{"compound": "Ti2GeO6", "space_group": "Fddd", "method": "r2SCAN", "electron polaron level depth (E_CBM − ε_pol) [eV]": 0.76, "energy gain on self-trapping of an excess electron [eV]": 0.02}